Calculated properties

At the BEEF-vdW level, a tin substitutional on indium (Sn_In) in La3RhAg2In3 (No. 157) (1 in 9) shows an average DOS within approximately ±0.4 eV of the Fermi level of 0.910 states/eV per atom.
At the GGA-PBEsol level, neutral boron in an interstitial position (B_i) in NpAl3 (No. 221) (32-atom cell) (remark: not the ground state) shows an average DOS within approximately ±0.4 eV of the Fermi level of 1.612 states/eV per atom, a spin polarization around the Fermi energy of 66.47 %, a net spin magnetic moment per cell of 30.7 μ_B and a maximum site-projected spin moment of 3.280 μ_B.
According to GGA-PBEsol, a neutral magnesium vacancy (V_Mg) in ordered Mg0.5Zn0.5Pd (No. 123) (32-atom cell) has an average DOS within approximately ±0.4 eV of the Fermi level of 0.247 states/eV per atom.
At the GGA-PBEsol level, Mg4Ag2Au4InHg (No. 10) shows an average DOS within approximately ±0.4 eV of the Fermi level of 0.252 states/eV per atom, a max. Γ phonon freq. (computed cell) of 260.6 cm^-1 and an E_mix (ref. Mg4Ag6InHg and Mg4Au6InHg, both P2/m) of -32.07 meV per atom.